Computed values

orthorhombic VTaRuTiO₈ (space group Imm2, No. 44) by MACE-MPA-0 (machine-learned potential) (remark: doubtful: the cell and its end members may not have kept one structure) => excess enthalpy over a mechanical mixture of Imm2 Ti₂TaVO₈ and Imm2 Ru₂TaVO₈ 22.55 meV atom⁻¹